Calculated properties

Compound, Symmetry, Method, Result
monoclinic PdRbCsGe2, "C2, monoclinic", r2SCAN+rVV10, cell volume per atom 31 A^3/atom
Zr8Ge8Sb2AsTe5, Cmm2, r2SCAN meta-GGA, D_calc 7.35 g/cm^3; atomisation energy per atom 4.80 eV per atom; density of states at the Fermi level 0.214 per eV per atom
triclinic In2NaK4CsNHS5, "P1, triclinic", r2SCAN+rVV10, shear modulus of elasticity 9 GPa; E 24 GPa
rhombohedral HfErN2, "R-3m, rhombohedral", r2SCAN meta-GGA, D_calc 12.34 g/cm^3; formation energy ΔE_cp relative to the most competing phases -14 meV atom⁻¹; density of states at the Fermi level 0.21 per eV per atom